First-principles data

When Sr3Ir4Ga4 [I-43m] is calculated with r2SCAN meta-GGA, the enthalpy of formation is -0.63 eV per atom. When K3Ac3SnS8 [R-3m, #166] is calculated with r²SCAN+rVV10, the enthalpy of formation is -1.80 eV per atom. When KY2CuBr8 [P-1, #2] is calculated with r²SCAN+rVV10 shifted to the HSE06 gap, the photon energy at which the direct absorption coefficient reaches 1 μm⁻¹ is 4.03 eV, the calculated onset–gap separation (E_onset − E_gap) is 0.61 eV, the photon energy at which the direct absorption coefficient reaches 10 μm⁻¹ is 5.84 eV, the direct contribution to the absorption coefficient at 589 nm is 0.00 per μm and the ideal solar conversion efficiency of a 0.5 micron thick PV cell without phonon-assisted absorption is 0.2 %. We ran r2SCAN meta-GGA on Sc6Pd5Pt [Immm, #71] and found that its enthalpy of formation is -0.98 eV per atom. When Pt5Sb [Cmmm, #65] is calculated with r2SCAN meta-GGA (remark: metallic, and in good metals electrons carry most of the heat), the Pugh's ratio B/G is 6.70, the longitudinal wave velocity is 3.80 km s⁻¹, the v_t is 1.34 km s⁻¹, the mean sound velocity v_m is 1.52 km s⁻¹, the Debye temperature T_D is 179 K and the κ_ph,min is 0.56 W/m·K. When SmCo2Al8 [Pbam, #55] is calculated with r2SCAN meta-GGA, the ⟨V_Bader⟩(Sm) is 19.3 Å^3, the ⟨V_Bader⟩(Co) is 30.7 Å^3 and the ⟨V_Bader⟩(Al) is 11.7 Å^3. When Rh4SiP [R-3m, #166] is calculated with r2SCAN meta-GGA, the Rh-4d N(E_F) per eV per Rh atom is 0.46, the Si-3p N(E_F) per eV per Si atom is 0.19 and the P-3p N(E_F) per eV per P atom is 0.20. When BiSnSe [P3m1] is calculated with r²SCAN+rVV10, the conduction-band effective mass parallel to the ab plane is 0.23 mₑ and the electron effective mass m_e* along the c direction is 0.10 mₑ. We ran r2SCAN meta-GGA on K2CdAu4S4 [Ibam] and found that its ⟨V_Bader⟩(K) is 21.6 Å^3, its ⟨V_Bader⟩(Cd) is 17.6 Å^3, its ⟨V_Bader⟩(Au) is 27.5 Å^3 and its ⟨V_Bader⟩(S) is 26.1 Å^3. We ran r2SCAN meta-GGA on HfMn2 [P63/mmc, #194] and found that its DOS(E_F) is 0.49 per eV per atom. We ran HSE06 hybrid DFT on Hf2ON2 [P1, #1] and found that its calculated minimum direct band gap is 3.17 eV, its calculated energy gap including spin-orbit interaction is 3.13 eV and its calculated minimum direct band gap with spin-orbit coupling is 3.17 eV. When BiAsS3 [Pnma, #62] is calculated with r²SCAN+rVV10, the hole effective mass along [001] is 0.37 mₑ, the m_h* (∥ b) is 0.58 mₑ and the a-axis hole mass m_h,a is 0.93 mₑ. We ran r²SCAN+rVV10 shifted to the HSE06 gap on LiMgBr3 [C2/m, #12] and found that its photon energy at which the direct absorption coefficient reaches 1 μm⁻¹ is 5.62 eV, its calculated onset–gap separation (E_onset − E_gap) is 0.05 eV, its photon energy at which the direct absorption coefficient reaches 10 μm⁻¹ is 6.44 eV, its direct contribution to the absorption coefficient at 589 nm is 0.00 per μm and its ideal solar conversion efficiency of a 0.5 micron thick PV cell without phonon-assisted absorption is 0.0 %. We ran r2SCAN meta-GGA on Ti6MnP2 [P-62m] and found that its d ln M/d ln V is 2.71 and its bulk modulus −V(∂P/∂V) is 139 GPa. When RbLa3F10 [Fm-3m, #225] is calculated with r2SCAN meta-GGA, the calculated band-gap energy is 7.11 eV. When ordered BeBr1.5Cl0.5 [Cm, #8] is calculated with r²SCAN+rVV10, the enthalpy of formation is -1.27 eV per atom.